| Crystal | Symmetry | Theory | Remark | Result |
|---|---|---|---|---|
| Na4OsO5 | #79 | DFT-HSE06 | - | calculated band gap 1.61 eV |
| Ga3Cm(BO3)4 | R32 | DFT-r2SCAN | - | volume 9.8 Å³/atom |
| RbYbZrF7 | #63 | DFT-r2SCAN | - | volume 16.7 Å³/atom |
| LaRuBN | P4/nmm | DFT-r2SCAN | - | unscreened plasma energy of free electrons 4.70 eV; least unscreened plasma energy over polarisations 1.77 eV; lowest plasmon 13.01 eV; sunlight absorbed by an opaque piece 42 %; daylight through a 10 nm film 38 %; width of hyperbolic range 0.79 eV |
| KScH2As2O8 | C2/c | DFT-r2SCAN | - | field gradient Vzz (As) 6.25 ×10²¹ V/m²; field gradient's asymmetry (As) 0.16; quadrupole coupling size (As) 47.0 MHz; highest NQR line (As) 23.6 MHz |
| LaCuO3 | #62 | DFT-r2SCAN | - | mean Bader charge (La) 2.17 e; mean Bader charge (Cu) 1.41 e; mean Bader charge (O) -1.19 e |
| Cs2VCl3F | #71 | r2SCAN+U+rVV10 | - | net moment 0.00 μB/atom |
| CaCuGa | #12 | DFT-r2SCAN | - | resistivity times mean free path along worst axis 22.4 ×10⁻¹⁶ Ω m² |
| CaAu4As | #216 | DFT-r2SCAN | - | nearest neighbours (Au–Au) 2.77 Å; nearest neighbours (Au–As) 3.25 Å; nearest neighbours (Ca–Au) 3.25 Å |
| ScInSn2 | #123 | DFT-r2SCAN | - | interband ε2 (3 eV) 15; interband ε2 (5 eV) 6.0 |
| Y3Pt2Si4 | #12 | DFT-r2SCAN | - | elastic constant (C44) 64.4 GPa; elastic constant (C55) 76.7 GPa; elastic constant (C66) 59.6 GPa; elastic constant (C15) -28.7 GPa; elastic constant (C25) -19.0 GPa; elastic constant (C35) -33.7 GPa |
| Sm3BeCrS7 | #173 | DFT-r2SCAN | 4f levels left out | energy above hull 34 meV/atom; density 4.91 g/cm³; net moment without 4f moments 0.00 μB per formula unit |